DFT results

ωB97M-V//ωB97X-D3(BJ) gives the gas-phase fragmentation of VOCl⁺ to Cl⁺ and neutral VO (remark: not checked against measurements) a fragmentation energy at 0 K of 8.61 eV. r²SCAN+rVV10 gives the band of the antisymmetric deformation of CH3 bonded to C (mixed with the antisymmetric deformation of CH3 bonded to N; scissor of CH2 bonded to C and N; 7 modes per cell) at the reacting site after the step N-H* + Hf(NEtMe)4 → N-Hf(NEtMe)3* + HNEtMe on NH2/NH-terminated β-Si3N4(0001) (6.0 NH2 nm⁻², 6.0 NH nm⁻²) (1.5 nm² cell) (remark: the product may have lower forms) a contrib. of named motion to band of 61 %. HSE06 hybrid DFT gives an O vacancy (charge +1; the missing O was bonded to 4 In; nearest metals In at 2.0 Å, In at 2.3 Å, In at 2.6 Å, In at 3.4 Å and In at 3.9 Å) in amorphous In-Ga oxide (In:Ga = 3:1) (remark: not checked against measurements; a learned potential made the glass; it may ionize in a larger cell) a relative energy E_rel (zero at the mean of the two neighboring charge states, positive for a never-stable form) of 0.95 eV. r²SCAN+rVV10 gives HF-adsorbed α-cristobalite SiO2(101) (3.7 molecules/nm² on a surface already bearing 4.9 F/nm²) (1.63 nm² cell) (remark: a rebuilt layer, which a real surface needn't reach) an average Bader charge, before surface modification, on surface Si atoms that receive 1 added F of 3.36 e, a mean Bader charge of surface Si bonded to 1 added F, after modification of 3.37 e, a mean interatomic distance, prior to modification, along the Si–O back bonds that stay intact, for surface Si binding 1 added F of 1.614 Å and a ⟨d(Si–O)⟩ of the intact back bonds after modification for surface Si bonded to 1 of the added F atoms of 1.607 Å. CCSD(T)//ωB97X-D3(BJ) predicts that the gas-phase dissociative electron attachment e⁻ + TeOBr → TeO + Br⁻ (remark: not checked against measurements) has an Eth (thermochemical, 0 K) of -1.26 eV. HSE06 (partly with r²SCAN force constants) + T-matrix and Boltzmann transport gives a gallium substitutional on boron in zinc-blende boron monophosphide (neutral) (remark: the same calculation in r2SCAN missed its lab check) a lattice thermal conductivity (LTC) with 1 × 10^17 defects/cm^3 at T = 300 K of 530 W m-1 K-1, a phonon thermal conductivity at 300 K and a defect density of 1 × 10¹⁸ cm⁻³ of 493 W m-1 K-1, a κL at 300 K with 1 × 10¹⁹ defects/cm³ of 368 W m-1 K-1, a phonon thermal conductivity at 300 K and a defect density of 1 × 10²⁰ cm⁻³ of 180 W m-1 K-1 and a κL at 300 K with 1 × 10²¹ defects/cm³ of 61.6 W m-1 K-1. ωB97M-V//PBE0-D3(BJ) gives the gas-phase reaction Rh(MeCp)(chd) → Rh(MeCp) + chd (chd: 1,3-cyclohexadiene) (remark: not checked against measurements; unsure, as CCSD(T) disagrees) a ΔH_diss(298 K) of the bond of 311.8 kJ mol⁻¹, a ΔG (298 K, 1 bar) of 249 kJ mol⁻¹, a ΔG (500 K, 1 bar) of 204 kJ mol⁻¹ and a ΔG (700 K, 1 bar) of 160 kJ mol⁻¹. rev-vdW-DF2 predicts that adsorbed SiF2 on Ir(111) has a ZPE change on adsorption of 0.06 eV, a sum of net atomic Bader charges over the adsorbate of 0.70 e, a ΔWF on adsorption, 1.03 nm² per adsorbate of 0.34 eV and a maximum harmonic vibrational wavenumber of the adsorbate of 853 cm-1. r2SCAN meta-GGA predicts that argon in an interstitial position in β-gallium sesquioxide (remark: the guest may have taken a host atom's site) has a minimum Ar–O interatomic distance in charge state +2 of 2.57 Å. ωB97M-V//ωB97X-D3(BJ) gives the gas-phase fragmentation [HfCl(NH2)3]⁺ → [HfCl(NH2)2]⁺ + NH2 (remark: not checked against measurements) a fragmentation energy at 0 K of 2.27 eV. detailed balance with unit sticking on optB88-vdW//rev-vdW-DF2 predicts that Al(C2H5)Br2 on Al-terminated gamma-TiAl(110) (remark: the same calculation in rev-vdW-DF2 missed its lab check on binding energies) has a log10 k_des (s⁻¹) at 200 °C of -1.6, a log10 k_des (s⁻¹) at 300 °C of 1.8 and a log10 k_des (s⁻¹) at 400 °C of 4.1. r²SCAN+rVV10 predicts that atomic N adsorbed on hydroxylated monoclinic HfO2(-111), with 2.3 terminal OH, 2.3 bridging OH and 2.3 H2O per nm² (coverage 0.76 per nm²) (remark: at best metastable, as a reacted form is lower in r2SCAN+rVV10; a bond of the surface opens) has a length of the shortest adsorbate-to-surface N-Hf bond of 2.18 Å and a length of the shortest adsorbate-to-surface N-O bond of 1.34 Å. PBE0-D3(BJ)//ωB97X-D3(BJ) gives the gas-phase oxidative addition RuCl2(CO)2 + HCl → RuHCl3(CO)2 (remark: the same calculation in ωB97M-V missed its lab check on activation energies) a ΔH‡ (298 K, singlet path, vs. separated reactants) of 66.4 kJ mol⁻¹. r²SCAN+rVV10 predicts that Mo(CO)6 adsorbed on bare Co(0001) (coverage 1.19 per nm², intact) (remark: at best metastable, as a reacted form is lower in r2SCAN+rVV10) has an adsorbate charge state from Bader charge analysis (net charge, electron gain negative) of -1.53 e, a ΔWF on adsorption of 0.12 eV and a magnitude of the net Hirshfeld spin moment on the adsorbate of 0.47 μB. r²SCAN-D4/SMD//B3LYP-D4 predicts that SiF2(NH2)2 + H3PO4 → NH3 + SiF2(NH2)(OP(O)(OH)2) in aqueous solution (undissociated molecules at 1 mol/L in pure water, no explicit solvent) (remark: checked against only a few measurements) has a Gibbs free energy of reaction at 25 °C of -26.8 kJ mol⁻¹. PBEsol + Boltzmann transport with a constant relaxation time gives HfIrSn (P-62m) (r2SCAN structure) (remark: the same calculation in r2SCAN missed its lab check on Hall coefficients for a constant mean free path; so anisotropic that a polycrystal's value can lie far from the mean; numerically unsure, as it hardly conducts in one direction) an ordinary low-field Hall coefficient RH for B ∥ a at 295 K (negative for electrons) of 10.4 ×10⁻¹⁰ m³/C, a RH (ordinary, B → 0, B ∥ c, T = 295 K, negative if electron-like) of -2.17 ×10⁻¹⁰ m³/C and an ordinary Hall coefficient R0 in the weak-field limit at 295 K, averaged over directions (negative for electron-like carriers) of 6.21 ×10⁻¹⁰ m³/C. HSE06+rVV10 on r²SCAN+rVV10 geometries gives one Li atom on free-standing monolayer 1H-MoS2 with two neighbouring S vacancies in the upper face (where it lands from above, in a periodic sheet of 79 atoms) an E_HOMO vs. vacuum level on the side with the atom of -5.46 eV and a LUMO level, with the atom-side vacuum level as zero of -4.46 eV. ωB97X-D3(BJ) gives gaseous Mg(OH)(OtBu) (name: (tert-butoxo)(hydroxo)magnesium) an E_ZPE of 3.763 eV. PBE0-D3(BJ)//ωB97X-D3(BJ) gives the gas-phase dissociative electron attachment e⁻ + MoSCl → MoCl + S⁻ (remark: not checked against measurements) an Eth (thermochemical, 0 K) of 2.24 eV. harmonic transition-state theory on RPBE//rev-vdW-DF2 gives the reaction Mo((CH3)3CNH)((CH3)3CN)(NH3)* → Mo((CH3)3CNH)((CH3)3CN)(NH2)* + H* on Mo/N-terminated β-Mo2N(001) (remark: the program warned about an electronic state; the barrier may be too low, as DFT didn't follow the whole path) a log10 of the forward rate constant in s⁻¹ at 200 °C of 4.9, a log10 of the forward rate constant in s⁻¹ at 300 °C of 6.2, a log10 of the forward rate constant in s⁻¹ at 400 °C of 7.1 and a log10 of the reverse reaction rate per site in s⁻¹ at unit coverages and 300 °C of 3.6. rev-vdW-DF2 predicts that S-for-Mo substitution in a freestanding 2H-phase MoS2 monolayer has a q at EF = E_VBM + Eg/2 of 0.00 e. PBE0-D3(BJ)//ωB97X-D3(BJ) gives the gas-phase DEA reaction TaCl5(PH3) + e⁻ → TaCl4(PH3) + Cl⁻ (remark: not checked against measurements) an Eth (thermochemical, 0 K) of 0.13 eV. PW6B95-D3(BJ)//ωB97X-D3(BJ) predicts that the gas-phase ligand exchange Al(CH3CH(CH3)O)(CH3)2 + Zn(C2H5)2 → Al(CH3CH(CH3)O)(C2H5)(CH3) + Zn(C2H5)(CH3) (remark: not checked against measurements) has a molar reaction enthalpy ΔrH at T = 298 K of -2.0 kJ mol⁻¹. r2SCAN meta-GGA gives oxygen vacancy in TiN(001)/a-HfO2/TiN(001) stack with 5.2 extra O atoms per nm² (2.1 Å from the electrode's outer plane at interface 2, at a site bonded to 2 Hf + 1 Ti, 8.6×10¹³ per cm²) (remark: one site in one model; includes another atom's leaving its site) a Bader electron transfer from the defect to the electrode of 0.80 and a shortest distance across the vacancy, Hf-Hf of 3.59 Å. ωB97M-V/SMD//B3LYP-D4 gives the aqueous cleavage of the Si-Si bond of SiH2(OH)-Si(SiH3)(GeH3)2 (a cluster model of SiGe) by F⁻ (3 further explicit waters, etchant at 1 mol/L, associative path) (remark: this method missed its lab check; the change with temperature is unreliable) a ΔG‡ at 80 °C (maximum rise in G from the reactants or any prior minimum) of 59.1 kJ mol⁻¹ and a log10 of the pseudo-first-order Eyring rate constant per bond in s⁻¹ at 80 °C and 1 mol/L etchant of 4.1. harmonic transition-state theory on rev-vdW-DF2 predicts that the surface reaction RhH* → Rh* + H* on the Si-terminated MnP-type RhSi(011) surface (axes b < a < c) (remark: this method missed its lab check on barriers) has a log10 of the forward rate constant in s⁻¹ at 200 °C of 6.3, a log10 of the forward rate constant in s⁻¹ at 300 °C of 7.5, a log10 of the forward rate constant in s⁻¹ at 400 °C of 8.4 and a log10 of the reverse reaction rate per site in s⁻¹ at unit coverages and 300 °C of 9.4. r²SCAN with semicore states predicts that an O atom (bonded to 1 In and 2 Ga at 1.85 to 2.09 Å) in amorphous In-Ga oxide (In:Ga = 1:1) (defect-free, quenched sample 3) (remark: such values missed their lab check; a learned potential made the glass) has an electric quadrupole coupling constant C_Q of the O-17 nucleus of 6.09 MHz. HSE06 on r²SCAN geometries predicts that an H atom (of a hydroxyl; nearest O at 0.986 and 1.91 Å; its O has In at 2.23 Å (which has 6 O), In at 2.28 Å (6 O), In at 2.29 Å (6 O)) at interstitial H (charge +1; as a hydroxyl; nearest metals In at 2.9 Å, In at 2.9 Å, In at 2.9 Å, In at 3.1 Å and In at 3.1 Å) in amorphous In2O3 (remark: such values missed their lab check, which had only other elements; a learned potential made the glass) has a ²H quadrupolar coupling constant (C_Q) of 0.233 MHz and a quadrupole asymmetry parameter η of 0.02. r²SCAN with semicore states gives an O atom (bonded to 2 In and 2 Zn at 2.03 to 2.21 Å) in amorphous InGaZnO4 (cooled at 3 K/ps) (defect-free, quenched sample 5) (remark: such values missed their lab check; a learned potential made the glass) an electric quadrupole coupling constant C_Q of the O-17 nucleus of 3.19 MHz. rev-vdW-DF2 gives adsorbed Mo(CH2CHCHCH) on Mo(110) (remark: this method missed its lab check) a reaction energy of formation from solid molybdenum, gaseous CH4 and gaseous H2 of 3.32 eV. HSE06 on r²SCAN+rVV10 geometries gives a perovskite SrTiO3/SrHfO3 (111) superlattice (2 and 2 cation planes in turn, stress-free) (remark: not checked against measurements) a total energy relative to the perovskite end members (0.5 SrTiO3 + 0.5 SrHfO3) of 82.5 meV per formula unit. r²SCAN+rVV10 predicts that the reaction SiH3CH3(g) → SiH3* + CH3* (dissociative adsorption) at the two atoms of one dimer (bare Ge and bare Ge) on otherwise hydrogen-covered germanium (001)-(2×1) surface (2.56 nm² cell) (remark: this method missed its lab check on barriers) has an activation energy from the adsorbed state of 1.49 eV, a ΔE‡ measured from the infinitely separated reactants of 1.00 eV, a reverse reaction barrier of 2.57 eV and an effective energy barrier (largest climb from any state to any later state on the path) of 1.49 eV.